Computed values

CuIn$_5$Se$_8$ [P$\bar{4}$2m, #111], T = 600 K by r2SCAN+rVV10 => cutoff frequency for 50% of the phonon heat transport in 100 nm grains 34 cm^-1, cutoff frequency for 90% of the phonon heat transport in 100 nm grains 67 cm^-1
Mg$_3$WN$_3$ [Cmcm, #63], T = 300 K by r2SCAN meta-GGA => cutoff frequency for 50% of the phonon heat transport in 100 nm grains 96 cm^-1, cutoff frequency for 90% of the phonon heat transport in 100 nm grains 320 cm^-1
Sr$_2$MgBiSb [Cmc2$_1$, #36], T = 600 K by r2SCAN+rVV10 => cutoff frequency for 50% of the phonon heat transport in 100 nm grains 38 cm^-1, cutoff frequency for 90% of the phonon heat transport in 100 nm grains 86 cm^-1
Zr2Br3Cl3 [P-62m], at 300 K by r2SCAN+rVV10 => cutoff frequency for 50% of the phonon heat transport in 100 nm grains 49 cm^-1, cutoff frequency for 90% of the phonon heat transport in 100 nm grains 172 cm^-1
YPSe$_3$S [P$\bar{1}$, #2], T = 600 K by r2SCAN+rVV10 => cutoff frequency for 50% of the phonon heat transport in 100 nm grains 35 cm^-1, cutoff frequency for 90% of the phonon heat transport in 100 nm grains 117 cm^-1
LaSiBO5 [P31], at 300 K by r2SCAN meta-GGA => cutoff frequency for 50% of the phonon heat transport in 100 nm grains 74 cm^-1, cutoff frequency for 90% of the phonon heat transport in 100 nm grains 478 cm^-1
BaSr$_3$Sb$_2$O [I4mm, #107], T = 600 K by r2SCAN+rVV10 => cutoff frequency for 50% of the phonon heat transport in 100 nm grains 51 cm^-1, cutoff frequency for 90% of the phonon heat transport in 100 nm grains 151 cm^-1
spinel Y$_2$MgSe$_4$, T = 600 K by r2SCAN+rVV10 => cutoff frequency for 50% of the phonon heat transport in 100 nm grains 46 cm^-1, cutoff frequency for 90% of the phonon heat transport in 100 nm grains 136 cm^-1
Sr$_2$PrSbO$_6$ [P2$_1$/c, #14], T = 300 K by r2SCAN meta-GGA => cutoff frequency for 50% of the phonon heat transport in 100 nm grains 66 cm^-1, cutoff frequency for 90% of the phonon heat transport in 100 nm grains 245 cm^-1
Mn2CrGeS6 [R3], at 600 K by r2SCAN meta-GGA => cutoff frequency for 50% of the phonon heat transport in 100 nm grains 65 cm^-1, cutoff frequency for 90% of the phonon heat transport in 100 nm grains 157 cm^-1
CoTeSe2 [P21/m], at 300 K by r2SCAN+rVV10 => cutoff frequency for 50% of the phonon heat transport in 100 nm grains 62 cm^-1, cutoff frequency for 90% of the phonon heat transport in 100 nm grains 157 cm^-1
SrMgO$_2$ [Pnma, #62], T = 600 K by r2SCAN meta-GGA => cutoff frequency for 50% of the phonon heat transport in 100 nm grains 102 cm^-1, cutoff frequency for 90% of the phonon heat transport in 100 nm grains 403 cm^-1
CdInSbSe [R3m, #160], T = 600 K by r2SCAN+rVV10 => cutoff frequency for 50% of the phonon heat transport in 100 nm grains 36 cm^-1, cutoff frequency for 90% of the phonon heat transport in 100 nm grains 76 cm^-1
LaB$_2$O$_4$Cl [P$\bar{1}$, #2], T = 600 K by r2SCAN meta-GGA => cutoff frequency for 50% of the phonon heat transport in 100 nm grains 447 cm^-1, cutoff frequency for 90% of the phonon heat transport in 100 nm grains 969 cm^-1
inverse spinel nickel ferrite [Imma, #74], T = 600 K by r2SCAN+U => cutoff frequency for 50% of the phonon heat transport in 100 nm grains 102 cm^-1, cutoff frequency for 90% of the phonon heat transport in 100 nm grains 265 cm^-1
Cs3Cr2Br9 [P63/mmc], at 300 K by r2SCAN+U+rVV10 => cutoff frequency for 50% of the phonon heat transport in 100 nm grains 26 cm^-1, cutoff frequency for 90% of the phonon heat transport in 100 nm grains 56 cm^-1